Computed values

## Pca2₁ Hf$_{0.5}$Zr$_{0.5}$O$_2$ with 12.5% Ta on cation sites and 6.25% N on anion sites, fully relaxed, one Hf$_{14}$Zr$_{14}$Ta$_4$O$_{60}$N$_4$ SQS, uniform shift-across (SA) switching path through Pbcm, O passing through the cation planes
r²SCAN results
remark: not checked against measurements
polarization reversal barrier: 144.0 meV per formula unit
reaction energy of polarization switching, E$_{final}$ − E$_{initial}$, without dopant rearrangement: 6.4 meV per formula unit
spontaneous polarization P$_s$ (half the switched charge along c): 68.6 μC/cm²